With GGA-PBE, we obtain for Al10AgCuNb2Ta2 (space group No. 139) (under biaxial strain of +3% in the (001) plane, other dimensions fixed) a total energy per atom referenced to zero strain of 25.66 meV/atom and a direction-averaged in-plane stress σip (positive for tension) of 8.051 GPa.